## chlorinated monoclinic HfO2(-111), with 2.3 terminal Cl and 6.9 bridging Cl per nm², recoil ejection of O from the surface, kick along the outward normal to the O atom, which has 4 O-Hf bonds to the surface and lies 3.14 Å below the highest atom, 1.31 nm² cell at 0 K
r2SCAN meta-GGA results
remark: on a coarse k-mesh that may miss the band edges
calculated band gap of the slab (before the kick): 3.66 eV

## aluminum phosphide AlP (F-43m), (111) slab, step-cut slab, t = 19.0 Å, 2D cell parameters 7.74 Å, 7.74 Å and 60°
r2SCAN meta-GGA results
remark: may depend on the slab's thickness; on a k-mesh that may miss the band edges
calculated band gap of the slab (with its surface states): 0.76 eV

## wurtzite ZnO(10-10), initially bare, with O replaced by 2 F at 4.5 per nm², recoil ejection of ZnF from the surface, kick along the outward surface normal applied to ZnF as a unit, bridging ligands included, 1 Zn-O, 4 Zn-F and 1 F-Zn surface bonds, Zn 0.88 Å beneath the topmost atom, 1.34 nm² supercell, T = 0 K
r2SCAN meta-GGA results
remark: on a coarse k-mesh that may miss the band edges
calculated band gap of the slab (before the kick): 1.30 eV

## rearranged form of bare β-Ga2O3(010), recoil ejection of Ga from the surface, kick along the outward normal to the Ga atom, which has 4 Ga-O bonds to the surface and lies 0.29 Å below the highest atom, 1.37 nm² cell at 0 K
r2SCAN meta-GGA results
remark: on a coarse k-mesh that may miss the band edges
calculated band gap of the slab (before the kick): 1.99 eV